First-principles data

| Crystal | Symmetry | System | Functional | Remark | Result |
|---|---|---|---|---|---|
| SrAg₃Ga₉ | P1̄ | - | DFT (PBEsol) | - | DOS near EF (about ±0.4 eV) 0.345 states/eV per atom |
| Ru₂Rh | P3m1 | Pd substituting for Rh (Pd_Rh) (site 4 of 4), 25% Pd-doped | DFT (PBEsol) | - | lattice parameter a 2.696 angstrom; c 25.66 angstrom; average distance from the dopant site to its 12 nearest neighbors 2.709 angstrom; per-atom volume change ΔV/V0 0.662 % |
| Ru (elemental ruthenium) | - | - | hybrid DFT (HSE06) | - | DOS near EF (about ±0.4 eV) 0.640 states/eV per atom |
| NbW2MoS8 | Pmm2 | - | r2SCAN+D3(BJ) | - | DOS near EF (about ±0.4 eV) 0.271 states/eV per atom |
| Co (cobalt metal) | P6/mmm | (0001)-oriented surface, d_slab = 3.2 Å | HISS | doubtful: the cells may be in different spin or electronic states, so their differences needn't come from the stated change | net magnetic moment μ 1.95 μB/atom |
| NaGaGeS₄ | I4̄ | Al substituting for Ge (Al_Ge), sublattice concentration 1/4 | r2SCAN+rVV10 | - | net spin magnetisation per cell 0.926 Bohr magnetons; maximum local spin moment 0.092 Bohr magnetons |
| CsCl-type VRu | - | W substituting for vanadium (W_V), sublattice concentration 1/16 | hybrid DFT (HSE06) | doubtful: it includes the strain energy of another functional's geometry | energy of substitution 0.52 eV |
| TiTaCr₄ | F4̄3m | Hf substituting for Ti (Hf_Ti), sublattice concentration 1/4 | AM05 | doubtful: it includes the strain energy of another functional's geometry | energy of substitution 0.13 eV |
| Al₃NP₂ | P3m1 | neutral P monovacancy (V_P) (site 1 of 4), 48 atoms per supercell | DFT (r2SCAN) | doubtful: the moment doesn't fit the electron count, so bands are partly filled on this k-mesh | net spin magnetisation per cell 0.501 Bohr magnetons; maximum local spin moment 0.027 Bohr magnetons |
| Al₂BAs₃ | Imm2 | (010)-oriented surface, d_slab = 11.4 Å | HSE12 | - | calculated lowest direct band-gap energy E_dir 1.793 eV |
| Ti2GeO6 | P42/mnm | - | SevenNet-0+D3(BJ) (machine-learned potential) | - | heat of formation -2.63 eV/atom |
| MoW₂Pt₆Cu₃ | Cmmm | - | DFT (PBEsol) | - | DOS near EF (about ±0.4 eV) 0.515 states/eV per atom; GH 119.6 GPa; Hill Young's modulus EH 310.5 GPa; max. Γ phonon freq. (computed cell) 233.8 cm^-1; WPt₂Cu–MoPt₂Cu mixing energy (P4/mmm endmembers as reference) -1.638 meV/atom; Poisson's ratio (Voigt–Reuss–Hill average) 0.298 |
| RhPdZnGa | P4mm | (110)-oriented surface, d_slab = 12.9 Å | HSE12 | doubtful: it includes the strain energy of another functional's geometry | E_surf 1.42 J m⁻² |
| FePO4 | P-1 | neutral H interstitial, 36-atom cell | DFT (r2SCAN) | doubtful | net spin magnetisation per cell 0.092 Bohr magnetons; maximum local spin moment 3.973 Bohr magnetons |
| LaCuIn₂ | - | (001)-oriented slab, film thickness ~11 Å, plane indexed on the ordered lattice, Cd replacing the outermost In atoms | DFT (PBEsol) | - | work function Φ 3.89 eV |
| TaMo₃S₇Te | P3m1 | neutral Ta antisite on the Mo site (Ta_Mo) (site 3 of 3), 36-site supercell, all Δμ = 0 relative to the elemental phases | r2SCAN+rVV10 | - | energy of formation -0.75 eV |
| MnO₂ (manganese(IV) oxide) | Fd3̄m | - | DFT (r2SCAN) | not the ground state | net magnetic moment μ 1.00 μB/atom |
| In₂MnZr₂S₆ | C2/m | (010)-oriented surface, d_slab = 16.3 Å | AM05 | not the ground state | maximum local spin moment 4.436 Bohr magnetons |
| melilite-type Sr₂ZnGe₂OS₆ | - | - | SevenNet-0 (machine-learned potential) | - | c44 17.33 GPa; Poisson's ratio (Voigt–Reuss–Hill average) 0.294; longitudinal sound velocity vl (polycrystalline) 4.377 km s⁻¹; vt (polycrystal) 2.366 km s⁻¹; Debye temperature from elastic wave velocities 273.7 K |
| Ir₄CoAl₅ | P4/mmm | (110)-oriented surface, d_slab = 8.4 Å | hybrid DFT (HSE06) | doubtful | work function Φ 5.05 eV |
| Pt₃In₇ | Im3̄m | Bi substituting for In (Bi_In) (4-fold site), sublattice concentration 1/28 | MS-PBEl | doubtful: it includes the strain energy of another functional's geometry | energy of substitution 0.80 eV |
| Ir2Pt | P-3m1 | Ni substituting for Pt, 1 in 9 | vdW-DF2 | doubtful: it includes the strain energy of another functional's geometry | energy of substitution -0.31 eV |
| Ca₂Zn₃Al | Cm | - | DFT (PBEsol) | - | DOS near EF (about ±0.2 eV) 0.468 states/eV per atom; GH 32.13 GPa; Hill Young's modulus EH 80.04 GPa; Poisson's ratio (Voigt–Reuss–Hill average) 0.246; longitudinal sound velocity vl (polycrystalline) 4.832 km s⁻¹; vt (polycrystal) 2.806 km s⁻¹ |
| Rb₄In₂S₅ | P1̄ | - | DFT (r2SCAN) | - | calculated widest gap in the density of states around EF 2.606 eV; calculated E_gap (HOMO-LUMO) 2.606 eV |